Crystal, Space group, Case, Theory, Average nearest-neighbor outward relaxation at the defect site [Å], Maximum displacement of a host atom from its unrelaxed position [Å]
InGa2SbAs2, P3m1, "neutral Ga-on-As antisite (next to 3 Ga and 1 In), 24-atom cell", DFT (LDA), -0.061, 0.094
tetragonal Sn2CGe, "P-4m2, No. 115", "neutral C-on-Ge antisite defect, 32-atom host supercell", DFT-PBE, -0.316, 0.319
GaAlN2, Pmc21, "neutral N vacancy (site 1 of 2), 32-atom cell", DFT-PBE, -0.037, 0.109
tetragonal GeSiO4, "P-42_1m, No. 113", "neutral vacant Si site, 24-atom host supercell", DFT-PBEsol, 0.104, 0.137
Cd3Se2Te, Cmc21, "neutral Se-on-Cd antisite (next to 3 Se and 1 Te), 36-atom cell", DFT-r2SCAN, 0.082, 0.221
monoclinic CoC2N2S2, "C2/m, No. 12", "neutral C-on-S antisite defect, 28-atom host supercell", rVV10, -0.152, 0.396
orthorhombic Ag3LiO2, "Ibam, No. 72", "neutral vacant Ag site (8-fold site), 24-atom host supercell", DFT-PBE, 0.126, 0.142
NaZnAs, P4/nmm, "neutral Na vacancy, 24-atom cell", DFT-r2SCAN, -0.045, 0.100
NiCuAl2, P4/mmm, "neutral Ni-on-Al antisite, 32-atom cell", DFT-PBE, -0.019, 0.163
trigonal Pb6SSe3Te2, "P3m1, No. 156", "neutral vacant S site, 48-atom host supercell", DFT-PBEsol, -0.030, 0.180
orthorhombic MoW3S8, "Pmm2, No. 25", "neutral S-on-W antisite defect (site 1 of 3), 24-atom host supercell", r²SCAN+D3(BJ), 0.025, 0.066
monoclinic Al5GaPAs5, "Pm, No. 6", "neutral vacant As site (site 2 of 5), 24-atom host supercell", DFT-PBE, -0.171, 0.544
orthorhombic AgAu2, "Immm, No. 71", "neutral vacant Ag site, 27-atom host supercell", DFT-PBEsol, -0.041, 0.054
hexagonal manganese diboride, "P6/mmm, No. 191", "neutral vacant Mn site, 24-atom host supercell", DFT-PBEsol, -0.037, 0.045
monoclinic Ge2SiN4, "Cc, No. 9", "neutral vacant Si site, 28-atom host supercell", DFT-PBE, 0.133, 0.245
MoAl2, P4/mmm, "neutral Mo vacancy, 36-atom cell", DFT-PBE, -0.036, 0.073